DFT results

Calculations on a loss peak (mostly the symmetric C-H stretch of CH3 bonded to O) in the infrared difference spectrum (after less before, reacting groups only, field normal to the surface, 20 cm-1 line width) of the step OMe* + H* → MeOH (earlier: MeOH dissociates at a bond to H) on adsorbate-free Ru(0001) (1.0 nm² supercell) with r2SCAN+rVV10 (remark: not checked against measurements; the product may have lower forms) yield a decrease in IR intensity per cell (single-line equivalent, matched by peak height) of 12 km/mol.

With RPBE on rescaled r2SCAN geometries, we obtain for a free-standing 0.85 nm diameter [111] nanowire of NiAl in Pm-3m (24 atoms per repeat, as Al12Ni12, 300 K, current along the wire) (remark: not checked against measurements) a conductance in the ballistic limit of 7.44 G₀, a G$_{ballistic}$/A of 0.980 ×10¹⁵ S/m², a specific ballistic conductance (G/A) divided by its bulk value of 0.936 and a fraction of bulk conductivity at the same constant scattering time of 0.672.

With r2SCAN on r2SCAN+rVV10 geometries, we obtain for the reaction Si-H + H2O → Si-OH + H2 of one molecule with one Si-H bond in amorphous hydrogenated silicon with 10 at.% hydrogen content (simulated as H$_{12}$Si$_{108}$) (at one 1.5 Å bond picked for a low product, with the attacked Si bonded to 1 H and 3 Si, and the leaving H to 1 Si) (remark: barely checked against measurements; a learned potential made the glass; some cells of the glass have a lower form; probably about 0.2 eV too low, to judge by coupled cluster on molecules) an E$_{TS}$ (vs. free gas + empty glass) of 1.43 eV.

Calculations on aqueous P2O7⁴⁻ (singlet; ligand, in any protonation state: pyrophosphate) with B3LYP-D4/C-PCM with 12 explicit outer waters yield an average number of H-bonds donated to outer-shell waters of 0.0 and an average number of hydrogen bonds accepted from outer-sphere water molecules of 14.7.